DFT results

formula, method, D(E) averaged from about 0.2 eV below to about 0.2 eV above E_F [states/eV per atom]
rammelsbergite (NiAs₂), r2SCAN, 0.375